First-principles data

low-cristobalite SiO$_{2}$(101) (single-silanol coverage: 4.9 nm⁻²), band of the Hf-O stretch of OH bonded to Hf (mixed with the bend of OH bonded to Hf; the 2nd highest in wavenumber of 3 such; one mode per cell) at the reacting site after the step O-HfCl(OH)2* + H2O → O-Hf(OH)3* + HCl (earlier: HfCl4 binds at O-H and loses Cl as HCl, then H2O replaces the grafted group's Cl with OH, releasing HCl (twice)), slab model with a cell area of 1.6 nm²; rev-vdW-DF2 (remark: the product may have lower forms); avg. bond length (stretching bonds) 1.999 Å
(0001) surface of β-Si$_{3}$N$_{4}$ bearing 6.0 NH$_{2}$ and 6.0 NH per square nanometer, band of the free N-H stretch of hydrogen-bonded NH2 bonded to Si (the lower in wavenumber of 2 such; one mode per cell) at the reacting site before the step N-H* + N-Hf(NH2)3* → (N)2Hf(NH2)2* + NH3 (earlier: HfCl4 binds at N-H and loses Cl as HCl, then NH3 replaces the grafted group's Cl with NH2, releasing HCl (three times)), slab model with a cell area of 1.5 nm²; rev-vdW-DF2; avg. bond length (stretching bonds) 1.024 Å
otherwise H-passivated Si(001)-(2×1) surface, band of the symmetric Ge-H stretch of GeH3 bonded to Ge (one mode per cell) at the reacting site after the step Ge2H6(g) → Ge2H5* + H* (at the two atoms of one dimer (bare Si and bare Si)), slab model with a cell area of 2.4 nm²; rev-vdW-DF2 (remark: the product may have lower forms); avg. bond length (stretching bonds) 1.541 Å
amorphous InGaZnO4 with 6.9 OH per nm², band of the Ga-O stretch of O bonded to Ga and Si (mixed with the Si-O stretch of O bonded to Ga and Si; one mode per cell) at the reacting site before the step O-SiH3* + H2O → O-SiH2(OH)* + H2 (earlier: SiH3(NiPr2) binds at O-H and loses NiPr2 as HNiPr2), 1.2 nm² cell; DFT (PBEsol) (remark: one small patch, and a learned potential made the glass); avg. bond length (stretching bonds) 1.796 Å